crystal, case, functional, remark, result
MeOH adsorbed on amorphous SiO2 with 2.1 OSiMe3 and 2.1 OH per nm², "coverage 0.69 per nm², intact", r2SCAN+rVV10, "distant slab atoms move, so it may depend on the cell's size; one small patch, and a learned potential made the glass; the surface is metastable, as it has a lower form", distortion energy of the surface on adsorption 0.20 eV; deformation energy of the adsorbate 0.01 eV; adsorbate-surface interaction energy E_int at the adsorbed geometry -0.96 eV; change in nonlocal dispersion energy on adsorption -0.19 eV; adsorption-induced change in zero-point energy 0.07 eV; maximum adsorbate vibrational wavenumber (harmonic approximation) 3575 cm⁻¹
"ZnMe2 adsorbed on fluorinated α-Al2O3(0001), with 15.3 bridging F per nm²", "coverage 0.73 per nm², intact", r2SCAN+rVV10, -, distortion energy of the surface on adsorption 0.00 eV; deformation energy of the adsorbate 0.00 eV; adsorbate-surface interaction energy E_int at the adsorbed geometry -0.30 eV; change in nonlocal dispersion energy on adsorption -0.21 eV
"hydroxylated monoclinic HfO2(-111) with 2.3 terminal OH, 2.3 bridging OH and 2.3 H2O per nm², with XeF2 adsorbed", "coverage 0.76 per nm², intact", r2SCAN+rVV10, "at best metastable, as a reacted form is lower in r2SCAN+rVV10", distortion energy of the surface on adsorption 0.05 eV; deformation energy of the adsorbate 0.01 eV; adsorbate-surface interaction energy E_int at the adsorbed geometry -0.65 eV; change in nonlocal dispersion energy on adsorption -0.25 eV; adsorption-induced change in zero-point energy 0.01 eV; maximum adsorbate vibrational wavenumber (harmonic approximation) 517 cm⁻¹
"AlMe2Cl adsorbed on bare Si(100), with buckled dimers (p(2×2))", "coverage 0.85 per nm², intact", r2SCAN+rVV10, "partly dissociated, with a bond stretched by over 18%; at best metastable, as a reacted form is lower in r2SCAN+rVV10", distortion energy of the surface on adsorption 0.30 eV; deformation energy of the adsorbate 1.30 eV; adsorbate-surface interaction energy E_int at the adsorbed geometry -3.58 eV; change in nonlocal dispersion energy on adsorption -0.27 eV